First-principles data

Within PBEsol on HSE06 geometries, the Ta–H complex (Ta$_\text{Hf}$–H$_\text{i}$) in ferroelectric orthorhombic hafnium(IV) oxide (charge -1, spin 1/2, about C1 symmetry, nucleus: O with 2 Hf at 2.05 to 2.11 Å, 1 Ta at 2.06 Å and 1 H at 2.28 Å, 2.06 Å from the atom with the most spin) (remark: the electron may be partly the host's own) is found to have a ¹⁷O A$_{iso}$ of -2.93 MHz, an axial component of the ¹⁷O hyperfine tensor, (A∥ − A$_{iso}$)/2 of -5.64 MHz, a ¹⁷O quadrupolar coupling constant C$_{Q}$ of 2.49 MHz and an integrated spin magnetization in the atom's Voronoi volume of 0.056 electrons. Within r2SCAN meta-GGA, an O atom (bonded to 1 In, 1 Ga and 1 Zn; 3.38 Å from the defect) at interstitial H (charge -1; as a hydroxyl; nearest metals In at 2.5 Å, Zn at 2.7 Å, Zn at 2.7 Å, In at 3.6 Å and Ga at 3.6 Å) in InGaZnO$_{4}$ (amorphous, low density, 4.75 g/cm³) (remark: not checked against measurements; a learned potential made the glass; metals trap two of the electrons, and in HSE06 such forms are almost never as stable as charge +1; without the cell's charged background, about 0.2 eV higher per unit of positive charge; with the core hole its sign may differ) is found to have an initial-state contribution to the O 1s binding energy shift from the average over O atoms in the defect-free film of 0.55 eV and an initial-state ΔBE(O 1s) vs. the same atom without the defect of -0.07 eV. Within r2SCAN+rVV10, the ligand transfer F* + HCl → Cl* + HF, which hands Cl to a top La atom (originally bonded to 9 F) on (0001) LaF$_{3}$ (surface area of 1.33 nm² per cell) (remark: this method missed its lab check on barriers; a more strongly bound state lies off this path) is found to have an overall activation barrier including product desorption (maximum energy increase from any state to a subsequent one) of 0.55 eV. Within PBEsol ΔSCF on HSE06 geometries, an O atom (bonded to 1 Si at 1.64 Å and 2 Hf at 2.26 to 2.33 Å; 2.6 Å from the defect's centre; 1.0 Å into the amorphous HfO2 from the interface) at interstitial H (charge -1; 1.5 Å into the amorphous SiO2 from the interface) in a stack of amorphous HfO$_{2}$/amorphous SiO$_{2}$ heterostructure (remark: atoms' shifts narrowly missed their lab check; one small model of the interface) is found to have an oxygen 1s binding energy minus its average over the interior of the amorphous HfO$_{2}$ lacking the defect of 0.09 eV, an initial-state contribution to the O 1s core-level shift relative to the mean line position inside defect-free amorphous HfO$_{2}$ of -0.34 eV and a core-hole screening part of the oxygen 1s XPS peak shift from the mean position inside the defect-free amorphous HfO$_{2}$ layer of 0.43 eV. Within harmonic transition-state theory on r2SCAN+rVV10//rev-vdW-DF2, the reaction cyclo[C(CH3)(NCH3)N(CH3)Si]* → SiC(CH3)(NCH3)2* on Ni/Si-terminated NiSi(010) (axes b < a < c) (remark: the same calculation in rev-vdW-DF2 missed its lab check on barriers; a bond is so stretched that an adsorbate may be little more than its pieces; the barrier may be far too high, as the path may not begin at the reactant's lowest pose) is found to have a log10 of the forward rate coefficient in s⁻¹ at 200 °C of 6.2, a log10 of the forward rate coefficient in s⁻¹ at 300 °C of 7.4 and a log10 of the forward rate coefficient in s⁻¹ at 400 °C of 8.2. Within HSE06 hybrid DFT, Ag on Ga's site in CuAu-I ordered InGaAs2 [P-4m2] (an ordered alloy, in its lowest form at each charge) (remark: not checked against measurements) is found to have a ΔE$_{f}$ (q = -2, E$_{F}$ = E$_{VBM}$) at a hydrostatic volume change ΔV/V$_{0}$ = -1.5% of 47 meV, a ΔE$_{f}$ (q = -2, E$_{F}$ = E$_{VBM}$) at a hydrostatic volume change ΔV/V$_{0}$ = +1.5% of -47 meV, a change in defect formation energy at -2% biaxial strain in the (001) plane for charge state -2, with the Fermi level at the VBM of -57 meV, a strain-induced shift in formation energy, uniaxial stress along tetragonal [100], -1% strain, q = -2, E$_{F}$ = E$_{VBM}$ of -88 meV and a strain-induced shift in formation energy, uniaxial stress along tetragonal [100], +1% strain, q = -2, E$_{F}$ = E$_{VBM}$ of -65 meV. An In atom (with a share of the trapped electrons; neighbours O at 2.13, 2.20, 2.22 and 2.29 Å; nearest metal In at 2.85 Å; 2.49 Å from the defect) at interstitial H (charge -1; as a hydroxyl; nearest metals Zn at 2.5 Å, In at 2.5 Å, Zn at 2.6 Å, In at 2.7 Å and Zn at 2.7 Å) in a-In-Zn-O (cation ratio In:Zn = 1:3) was studied in LAK ΔSCF on r2SCAN geometries (remark: not checked against measurements; a learned potential made the glass; it may ionize in a larger cell; metals trap two of the electrons, and in HSE06 such forms are almost never as stable as charge +1; without the cell's charged background, about 0.2 eV higher per unit of positive charge), where its XPS chemical shift ΔE$_{b}$ of the In 3d level relative to its mean in the defect-free film equals -0.46 eV. Within rev-vdW-DF2, the band of the symmetric N-C stretch of CH3 bonded to N (mixed with the Si-O stretch of OH bonded to Si; Si-N stretch of N bonded to two C and Si; the lower in wavenumber of 2 such; one mode per cell) at the reacting site after the step O-H* + SiMe2(NMe2)2 → O-SiMe(NMe2)2* + CH4 on amorphous SiO$_{2}$ surface carrying 4.1 × 10¹⁴ OH/cm² (in-plane cell area of 1.5 nm²) (remark: one small patch, and a learned potential made the glass; the product may have lower forms) is found to have an average bond length for the stretching mode of 1.477 Å. an N dangling bond (back-bonded to two Si) near the SiO$_{2}$/Si$_{3}$N$_{4}$ interface (4.9 Å into the amorphous Si3N4 from interface 1, total charge +1, reaction: N-H → bare N + H on a nearby anion) was studied in r2SCAN + harmonic transition-state theory (remark: one path at one site in one model; the products have a lower arrangement; only H's modes are counted; no tunnelling; not checked against measurements), where its reverse H/D kinetic isotope effect at 125 °C equals 3.7 and its reverse H/D kinetic isotope effect at 400 °C equals 2.3. Within LC-ωPBE-D3(BJ)/SMD//B3LYP-D4, the aqueous cleavage of the Ge-H bond of GeH2(SiH3)-H (a cluster model of SiGe) by HF2⁻ with NH4⁺ (3 further explicit waters, etchant at 1 mol/L, its parts already together, direct path with no adduct) (remark: this method missed its lab check; ωB97M-V's barriers for Ge and SiGe are far above those from measured etch rates) is found to have a Δ‡G at 25 °C (greatest increase from the reactants or any preceding local minimum) of 135.4 kJ mol⁻¹ and a log₁₀(k$_{TST}$/s⁻¹) per bond (25 °C, [preassociated etchant] = 1 M) of -10.9. Within RPBE, an O vacancy near the interface of SiO2 on the polar faces of 4H-SiC (model 3) (1.9 Å into the amorphous SiO2 from interface 1, the Si face, (0001), of 4H-SiC against SiO2, total charge 0, reaction: Si-Si + H2 → Si-H + H-Si) (remark: one path at one site in one model; not checked against measurements) is found to have an apparent reaction barrier measured from the isolated neutral site and gaseous H$_{2}$ of 2.07 eV and a final-state energy relative to the isolated neutral site and gas-phase H$_{2}$ of -0.21 eV. SiMe3(NMe2) adsorbed on 4H-SiC(000-1), with one H on each top C atom (molecular adsorption, coverage 1.02 nm⁻²) was studied in ωB97M-V//r2SCAN+rVV10 (remark: not checked against measurements), where its binding energy to the surface (negative if bound) equals -0.62 eV. Within r2SCAN meta-GGA, the W-F complex (substitutional W and off-center substitutional F on two Mo sites) in molybdenum (Mo) [Im$\bar{3}$m] (108-site cell, d$_{pair}$ = 3.80 Å, site-to-site distance 4.46 Å, 2 host neighbors in common, CN(F–Mo) = 5) is found to have a nearest F–Mo separation of 2.18 Å and an off-centre shift of fluorine relative to its lattice site of 1.05 Å. Within HSE06 hybrid DFT, a Mn-for-Cd substitution in zinc-blende cadmium monosulfide [F$\bar{4}$3m] (μ$_{i}$ = μ$_{i}$(pure element) for every species) (remark: a hybrid suits this metal reservoir poorly; not checked against measurements) is found to have an E$_{form}$ (E$_{F}$ at midgap) of -1.35 eV, a most stable charge state with the Fermi level at midgap of 0.00 e and an energy of formation for net charge 0 with the electron chemical potential at the VBM of -1.35 eV. Within RPBE//rev-vdW-DF2, AlH(N(CH3)2) adsorbed on Al/Cu-terminated η2-CuAl(001) (axes b < c < a) (remark: the same calculation in rev-vdW-DF2 missed its lab check) is found to have a formation energy ΔE$_{f}$ with respect to solid aluminum and gaseous CH$_{4}$, NH$_{3}$ and H$_{2}$ of 1.43 eV. Within DD-r2SCAN, Cl on O's site in cubic Y2O3 [Ia-3] (net spin 1 μB at charge 0 and 2 μB at charge -1) (remark: such values missed their lab check) is found to have a vertical optical transition energy for electron ionization at q = -1 of 2.32 eV. the reaction Mo((CH3)3CN)2(CH3NCH2)(N(CH3)2)* → Mo((CH3)3CN)2(N(CH3)2)* + CH3NCH2* on Si-terminated Mo5Si3(110) was studied in harmonic transition-state theory on r2SCAN+rVV10//rev-vdW-DF2 (remark: the same calculation in rev-vdW-DF2 missed its lab check on barriers; the barrier may be too low, as DFT didn't follow the whole path), where its log10 of the forward rate coefficient in s⁻¹ at 200 °C equals 10.3, its log10 of the forward rate coefficient in s⁻¹ at 300 °C equals 10.7, its log10 of the forward rate coefficient in s⁻¹ at 400 °C equals 11.0 and its base-10 logarithm of the per-site reverse rate constant in s⁻¹ at 300 °C and unit coverages equals -3.9. Within RPBE//rev-vdW-DF2, CH$_{3}$NH$_{2}$(ads) → CH$_{3}$(ads) + NH$_{2}$(ads) on Mo/Si-terminated t-MoSi$_{2}$(110) (remark: not checked against measurements) is found to have an energy change of the surface reaction, each species adsorbed on its own of 0.06 eV. The reaction Ga(CH3)2* + H* → GaCH3* + CH4(g) (elimination from an adsorbed fragment; the group's CH3 leaves with the other site's H) at two bonded surface atoms (Al-H and N-Ga(CH3)2) on otherwise adsorbate-free AlN(10$\bar{1}$0) surface (A = 1.23 nm² per surface cell) was studied in transition-state theory on HSE06-D3(BJ)//r2SCAN+rVV10 (remark: not checked against measurements; the forward barrier counts from a state in which a bond has already changed; the surface rearranged as it relaxed), where its log10 of the rate coefficient in s⁻¹ for the barrier crossing out of an intermediate at 1100 °C equals 7.7, its log10 of the rate coefficient in s⁻¹ for the barrier crossing out of an intermediate at 1350 °C equals 8.7 and its log10 of the rate coefficient in s⁻¹ for the barrier crossing out of an intermediate at 1600 °C equals 9.3. The band of the bend of OH bonded to two Al and Ru (the 2nd highest in wavenumber of 3 such; one mode per cell) at the reacting site after the step O-H* + Ru(EtCp)2 → O-Ru(EtCp)* + EtCpH on hydroxylated α-Al$_{2}$O$_{3}$(0001) surface with 15.3 bridging OH groups per nm² (in-plane cell area of 1.4 nm²) was studied in rev-vdW-DF2 (remark: not checked against measurements; the product may have lower forms), where its infrared band strength per cell for out-of-plane polarisation equals 7.8 km/mol. N(CH$_{3}$)$_{2}$/Ni$_{2}$Al$_{3}$(10$\bar{1}$1) adlayer system with Al termination (in-plane cell area 1.21 nm²) was studied in rev-vdW-DF2, where its work function at a coverage of 5.8 per nm² equals 2.69 eV and its average Bader charge per adsorbate at a coverage of 5.8 nm⁻² equals -0.90 e. The reaction Ca-O + NH3 → Ca-NH2 + H-O of one molecule with one Ca-O bond in CaMgSi$_{2}$O$_{6}$ in non-crystalline form (d(Ca–O) = 2.31 Å, site selected for a low-lying TS and product, Ca attacked (6 O neighbours), O leaving (1 Si + 2 Ca, at 108° and 132° to the bond)) was studied in rev-vdW-DF2 on r2SCAN+rVV10 geometries (remark: barely checked against measurements; a learned potential made the glass; other bonds change too; probably about 0.2 eV too low, to judge by coupled cluster on molecules; the search is unsure in glasses with a metal; the attacked bond doesn't fully break), where its TS energy (relative to the isolated molecule and bare glass) equals 0.83 eV. Within r2SCAN on r2SCAN+rVV10 geometries, a surface O atom (bonded to H and 2 Ga; donating an H bond to O; 0.1 Å below the adsorbate-free surface's top heavy atom; one of 2 alike) beside reacted H2O2 (split into O2 (on Ga) and 2 × H (on O)) on bare β-Ga$_{2}$O$_{3}$ (010) surface (coverage = 0.73/nm2) (remark: the surface is metastable, as it has a lower form; other products may be lower) is found to have a ground-state QTAIM charge of O of -1.28 e and a final-state Bader charge of O, including the core-hole charge of -1.00 e. The 12 Zn atoms in amorphous InGaZnO_x (In/Ga/Zn molar ratio 1/4/1) (pristine structure from quench run 8) was studied in r2SCAN meta-GGA (remark: such values missed their lab check; a learned potential made the glass), where its ⁶⁷Zn C_Q magnitude averaged over all sites equals 24.5 MHz, its mean zinc-67 quadrupolar coupling magnitude C_Q for the 8 atoms with 4 oxygen nearest neighbours equals 23.5 MHz and its mean zinc-67 quadrupolar coupling magnitude C_Q for the 4 atoms with 5 oxygen nearest neighbours equals 26.5 MHz.